First-principles data

Within DFT (r2SCAN), Cs2PtBi2 (#63) is found to have an electron effective mass of 0.27 m_0.
Within DFT-PBEsol, monoclinic Cu2GeS3 (Cc) (-1% biaxial strain in the (100) plane) (remark: doubtful: the gap is so narrow that the bands may be inverted) is found to have an electron effective mass of 0.07 m_0.